DFT results

Q: What does r²SCAN+D3(BJ)-ATM give for the Al(Nb) defect in t-LaNbO₄ (sublattice concentration 1/8)?
A: The energy of substitution is 5.55 eV.

Task: estimate the r²SCAN+rVV10 result for the Au(Pt) defect (11-fold site) in Pt₂Ge [P31m, no. 157] (sublattice concentration 1/18).
Answer: energy of substitution 0.46 eV

Q: What does SOGGA give for the Te(S) defect in K₂Na₂SSe [P4mm, no. 99] (sublattice concentration 1/4)?
A: The energy of substitution is 0.46 eV.

Q: What does SevenNet-0 (machine-learned potential) give for Co substituting for Ni in PtPd4Ni4 [I4/mmm] (1 in 12)?
A: The energy of substitution is 0.10 eV.

Task: estimate the SCAN+rVV10 result for the Cd(Pt) defect in sudovikovite (PtSe₂) (sublattice concentration 1/9).
Answer: energy of substitution 1.19 eV

Task: estimate the HSE06 result for Al substituting for Pt in PtTe2 [P-3m1] (1 in 9) (remark: doubtful: it includes the strain energy of another functional's geometry).
Answer: energy of substitution 0.21 eV

Q: What does r²SCAN+rVV10 give for Mo substituting for Mn in TiMnRuAl [F-43m] (1 in 8) (remark: doubtful: it includes the strain energy of another functional's geometry)?
A: The energy of substitution is 0.14 eV.

Q: What does r2SCAN give for the Ir(Ga) defect (site 1 of 2) in beta-Ga₂Se₃ (sublattice concentration 1/12)?
A: The energy of substitution is 3.23 eV.

Q: What does HSE06 give for the C(B) defect (6-fold site) in FeB₄ [Pnnm, no. 58] (sublattice concentration 1/32)?
A: The energy of substitution is 1.96 eV.

Task: estimate the r²SCAN+SOC result for the Cd(Ag) defect (6-fold site) in AgTeO₃ [P2₁/m, no. 11] (sublattice concentration 1/8) (remark: doubtful: it includes the strain energy of another functional's geometry).
Answer: energy of substitution -0.82 eV

Q: What does PBEsol give for the In(Al) defect (site 3 of 4) in GaAl₄P₂As₃ [Cm, no. 8] (sublattice concentration 1/12)?
A: The energy of substitution is 0.64 eV.

Q: What does HSE06 give for the Tl(Cd) defect in Cu₂CdSiS₂Se₂ [C2, no. 5] (sublattice concentration 1/4) (remark: doubtful: it includes the strain energy of another functional's geometry)?
A: The energy of substitution is 1.54 eV.

Q: What does rMS-RPBEl give for Na substituting for Ta in L12 TaRh3 [Pm-3m] (1 in 8) (remark: doubtful: it includes the strain energy of another functional's geometry)?
A: The energy of substitution is 4.19 eV.

Task: estimate the HSE06 result for Al substituting for Co in Cr2Co [I4/mmm] (1 in 9).
Answer: energy of substitution -1.10 eV

Task: estimate the SevenNet-l3i5 (machine-learned potential) result for Cu substituting for Pd (next to 4 Mo and 8 Pd) in MgMoPd6 [P4/mmm] (1 in 24).
Answer: energy of substitution 0.16 eV

Task: estimate the PET-OMat-S (machine-learned potential) result for I substituting for Te (4-fold site) in V4AgTe8 [I-4m2] (1 in 16).
Answer: energy of substitution -0.10 eV

Q: What does LDA give for the Al(In) defect (site 6 of 6) in In₆GaAs₇ [Cm, no. 8] (sublattice concentration 1/18) (remark: doubtful: it includes the strain energy of another functional's geometry)?
A: The energy of substitution is -0.56 eV.

Task: estimate the PBEsol result for As substituting for O in cubic antiperovskite Ca3GeO [Pm-3m] (1 in 7).
Answer: energy of substitution 6.80 eV

Task: estimate the PBEsol result for Zn substituting for Cu in CuAlTe2 [I-42d] (1 in 8).
Answer: energy of substitution 0.79 eV

Task: estimate the PBEsol result for Hf substituting for Y in YScPt [P31m] (1 in 9).
Answer: energy of substitution 0.56 eV

Task: estimate the BEEF-vdW result for the Si(Al) defect (5-fold site) in Y₃Ag₃Al₈ [C2/m, no. 12] (sublattice concentration 1/16) (remark: doubtful: it includes the strain energy of another functional's geometry).
Answer: energy of substitution 0.22 eV

Task: estimate the optB88-vdW result for the Cr(Ti) defect in L12 TiIr₃ [Pm3̄m, no. 221] (sublattice concentration 1/8) (remark: doubtful: it includes the strain energy of another functional's geometry).
Answer: energy of substitution 2.08 eV

Task: estimate the r²SCAN+SOC result for Cd substituting for Mg (next to 4 Pt and 4 Rh) in Mg3RhPt2 [P-3m1] (1 in 24) (remark: doubtful: it includes the strain energy of another functional's geometry).
Answer: energy of substitution 1.00 eV

Task: estimate the PBEsol result for the Ga(Zn) defect in TiCu₄ZnAl₂ [P4/mmm, no. 123] (sublattice concentration 1/4).
Answer: energy of substitution 0.09 eV

Task: estimate the MACE-MPA-0 (machine-learned potential) result for the Hg(Al) defect (site 3 of 4) in GaAl₂N₂As [P3m1, no. 156] (sublattice concentration 1/16).
Answer: energy of substitution 5.03 eV

Task: estimate the PET-OMat-S (machine-learned potential) result for the Si(Ga) defect in Ba₂Mg₆Ga₃ [P31m, no. 157] (sublattice concentration 1/9).
Answer: energy of substitution -0.03 eV

Q: What does OFR2 give for the Mg(Nb) defect in A15 Nb₃Si (sublattice concentration 1/24) (remark: doubtful: it includes the strain energy of another functional's geometry)?
A: The energy of substitution is 0.89 eV.

Q: What does optB88-vdW give for Ca substituting for Ta in 2H-TaSe2 [P63/mmc] (1 in 8) (remark: doubtful: it includes the strain energy of another functional's geometry)?
A: The energy of substitution is 0.40 eV.

Q: What does optB86b-vdW give for Te substituting for S in stannite Cu2HgGeS4 [I-42m] (1 in 16) (remark: doubtful: it includes the strain energy of another functional's geometry)?
A: The energy of substitution is 0.95 eV.

Q: What does r2SCAN give for the Sb(Sn) defect (next to 3 Si and 1 Sn) in ordered Sn₀.₃₁₂₅Ge₀.₄₃₇₅Si₀.₂₅ [P3m1, no. 156] (sublattice concentration 1/15)?
A: The energy of substitution is 0.75 eV.

Q: What does r2SCAN give for the Rh(P) defect in Ag₃PS₄ [Pmn2₁, no. 31] (sublattice concentration 1/4)?
A: The energy of substitution is 1.59 eV.

Task: estimate the MACE-MPA-0 (machine-learned potential) result for a vanadium atom occupying a gallium lattice site in cubic GaAs (sublattice concentration 1/16).
Answer: energy of substitution 1.38 eV